Calculations on SiBi₄Se₇ in P3̄m1 ((0001) biaxial strain, ε = -1.5%) with r²SCAN+rVV10 yield a calculated minimum direct band gap of 0.640 eV.
Calculations on Mn3P in I-4 (-0.8% uniaxial strain along [001]) with GGA-PBEsol yield a DOS near EF (about ±0.4 eV) of 1.163 states/eV per atom, a near-EF spin polarization of -0.56 %, a maximum site-projected spin moment of 0.830 μB, a strain-induced change in total energy of 0.653 meV per atom and a σ_uniaxial (tensile > 0) of -2.932 GPa.